Within r2SCAN meta-GGA, BaMgIn3 [I-4m2] (biaxially strained by -0.5% in the (001) plane) is found to have a calculated VBM–CBM gap of 0.00 eV.
Within r2SCAN meta-GGA, AgCdSbO4 [I-4] (in the AgZnSbO4 lattice) is found to have a calculated VBM–CBM gap of 0.41 eV.
Within HISS, HfTiSe2Te2 [P-3m1] is found to have a calculated VBM–CBM gap of 0.00 eV.
Within HSE06 hybrid DFT, Hg4SSe2Te [Cmmm] (in the Eu4SSe2Te lattice) is found to have a calculated VBM–CBM gap of 0.00 eV.